First-principles data

Q: What does DFT-PBEsol give for rhombohedral SrBa₃S₄ in No. 166 (remark: without LO-TO splitting)?
A: The highest phonon wavenumber at q = 0 (without LO–TO splitting) is 249 cm-1.